Q: What does r2SCAN+rVV10 give for a Pca2_1 ZrO₂ (001) slab in vacuum (3 cation layers) (polar axis c, with 2 H2O taken up on each face and 1 × (H⁺ taken off on the positive face and H⁺ added on the negative face) per 27 Å² cell) (remark: not checked against measurements)?
A: The average nearest-neighbour bond length in cation plane 1 starting from the polarisation's positive face is 2.147 Å, the average nearest-neighbour bond length in cation plane 2 starting from the polarisation's positive face is 2.150 Å and the average nearest-neighbour bond length in cation plane 3 starting from the polarisation's positive face is 2.147 Å.